r2SCAN run on amorphous In-Ga oxide (In:Ga = 1:5), Ga atom (bonded to 4 O; to 5 O without the defect; 3.43 Å from the defect) at an O vacancy holding one H (charge -1; as H on metal; the missing O was bonded to 1 In and 2 Ga; nearest metals In at 1.8 Å, Ga at 2.0 Å, Ga at 2.2 Å, Ga at 3.3 Å and Ga at 3.5 Å) (remark: not checked against measurements; a learned potential made the glass; metals trap two of the electrons, and in HSE06 such forms are almost never as stable as charge +1; without the cell's charged background, about 0.2 eV higher per unit of positive charge; with the core hole its sign may differ) finished: Ga 1s binding energy shift in the initial-state approximation, relative to the Ga mean in the pristine film = 0.11 eV, defect-induced initial-state shift in the Ga 1s binding energy of the same atom = 0.11 eV
r2SCAN run on amorphous Ga-Zn oxide (Ga:Zn = 5:1), Ga atom (bonded to 5 O; 2.58 Å from the defect) at interstitial H (charge -1; as a hydroxyl; nearest metals Ga at 2.4 Å, Zn at 2.5 Å, Zn at 2.5 Å, Ga at 2.6 Å and Ga at 2.7 Å) (remark: not checked against measurements; a learned potential made the glass; metals trap two of the electrons; includes a lasting rearrangement of the glass; without the cell's charged background, about 0.2 eV higher per unit of positive charge; with the core hole its sign may differ) finished: Ga 1s binding energy shift in the initial-state approximation, relative to the Ga mean in the pristine film = 0.01 eV, defect-induced initial-state shift in the Ga 1s binding energy of the same atom = -0.09 eV
r2SCAN run on Ga2O3 with an amorphous structure, Ga atom (bonded to 4 O; to 5 O without the defect; 2.20 Å from the defect) at an O vacancy (charge +2; the missing O was bonded to 3 Ga; nearest metals Ga at 1.9 Å, Ga at 2.2 Å, Ga at 2.9 Å, Ga at 3.0 Å and Ga at 3.2 Å) (remark: not checked against measurements; a learned potential made the glass; includes a lasting rearrangement of the glass; without the cell's charged background, about 0.2 eV higher per unit of positive charge; with the core hole its sign may differ) finished: Ga 1s binding energy shift in the initial-state approximation, relative to the Ga mean in the pristine film = 0.68 eV, defect-induced initial-state shift in the Ga 1s binding energy of the same atom = 0.49 eV
r2SCAN run on amorphous gallium zinc oxide with an atomic Ga:Zn ratio of 1:1, Ga atom (bonded to 4 O; 3.18 Å from the defect) at an O vacancy holding one H (charge -1; as H on metal; the missing O was bonded to 2 Ga and 1 Zn; nearest metals Ga at 1.4 Å, Ga at 2.0 Å, Zn at 2.0 Å, Ga at 3.3 Å and Ga at 3.5 Å) (remark: not checked against measurements; a learned potential made the glass; metals trap two of the electrons; includes a lasting rearrangement of the glass; without the cell's charged background, about 0.2 eV higher per unit of positive charge; with the core hole its sign may differ) finished: Ga 1s binding energy shift in the initial-state approximation, relative to the Ga mean in the pristine film = 0.10 eV, defect-induced initial-state shift in the Ga 1s binding energy of the same atom = 0.11 eV